Formula; System; Theory; on-site spring constant k_min of fluorine in the most compliant direction [eV/Å²]; Intermediate principal on-site spring constant k_mid of fluorine [eV/Å²]; on-site spring constant k_max of fluorine in the direction of greatest stiffness [eV/Å²]
ZnTe (zinc telluride); F(Te) defect, charge +1, F relaxed off the site; DFT-r2SCAN; 1.3; 2.8; 7.6
alpha-alumina; F(i) defect, charge +1; DFT-r2SCAN; 5.4; 11.5; 20.3